{"formula": "Ga dangling bond (backed by three N) with added O near the interface of SiO2 on the polar faces of GaN", "case": "d = 0.6 Å into GaN, interface 1: Ga-polar GaN(0001)/SiO2", "xc": "TASK", "remark": "one site in one model; a metastable level in HSE06; a lower structure may be missing; the passivant also bonds to other atoms; a nearby site is lower; a lower state of another sort isn't counted; the same calculation in HSE06 missed its lab check", "transition level above valence band of GaN (+1/0) [eV]": 0.06}
{"formula": "interstitial H atom near the interface of Al0.25Ga0.75N strained in-plane to GaN(0001)", "case": "N-face (000-1) GaN/Al0.25Ga0.75N interface 2, 2.5 Å on the GaN side, bonded to 1 N in charge state +1, to 3 Ga in charge state -1", "xc": "HSE", "remark": "one site in one model; one charge is only metastable; this method missed its lab check", "transition level above valence band of GaN (+1/0) [eV]": 3.72, "transition level below conduction band of GaN (+1/0) [eV]": -0.51, "transition level above valence band of Al0.25Ga0.75N (+1/0) [eV]": 3.91, "transition level below conduction band of Al0.25Ga0.75N (+1/0) [eV]": -0.20}